DFT results

formula	space group	case	method	remark	result
CN2Ti2V	I4/mmm, #139	neutral vanadium vacancy defect (Va_V), 30-atom cell	r²SCAN	-	density of states within about 0.4 eV of the Fermi energy 0.281 states/eV per atom
B4HfIr3	P-3, #147	neutral Ir vacancy defect (VIr), 48-atom cell	HISS	-	density of states within about 0.4 eV of the Fermi energy 0.155 states/eV per atom
Au2Ge2MgSr	C2/m, #12	Li incorporated on the Au sublattice (LiAu), 1 in 8	vdW-DF2	doubtful	density of states within about 0.4 eV of the Fermi energy 0.417 states/eV per atom
BiAs3Se6	P21/m	(010) surface, 7.7 Å film	HSE06	-	electron affinity 4.49 eV
Cl2ITi	Cmcm, #63	-	N12	doubtful: the cell's symmetry or starting geometry may have kept it from a lower structure	density of states within about 0.4 eV of the Fermi energy 1.148 states/eV per atom; DOS spin polarization near EF 15.46 %; max. atomic spin moment ms 0.131 μ_B
Mg3Y2	P4/mmm	neutral Mg vacancy (site 4 of 4), 40-atom cell	r²SCAN	-	density of states within about 0.4 eV of the Fermi energy 0.832 states/eV per atom
IrLiO6Pb2	R3, #146	Ga incorporated on the Pb sublattice (GaPb) (site 2 of 2), 1 in 8	AM05	-	density of states within about 0.4 eV of the Fermi energy 0.386 states/eV per atom
Sn2V	P6422, #181	(11-20) slab, 11.3 Å film	HSE06	-	calculated energy gap 0.00 eV
C4NbZr3	Cmmm, #65	B incorporated on the C sublattice (BC) (next to 2 Nb and 4 Zr), 12.5% B	PBEsol+DMFT	-	largest screened d-shell local moment in the paramagnetic phase 0.049 μ_B; highest instantaneous on-site magnetic moment of the d electrons 1.640 μ_B
Cd2SeTe	Pmn21, #31	(010) slab, 8.9 Å film	r²SCAN	-	surface energy 0.27 J/m²
AlMn2Mo	Fm-3m, #225	(110) slab, 4.1 Å film	r²SCAN	doubtful	density of states within about 0.2 eV of the Fermi energy 0.862 states/eV per atom; DOS spin polarization near EF -6.68 %; max. atomic spin moment ms 3.705 μ_B
Ga3LaZn	I4mm, #107	Al incorporated on the Ga sublattice (AlGa) (5-fold site), 1 in 15	HSE06	-	density of states within about 0.4 eV of the Fermi energy 0.216 states/eV per atom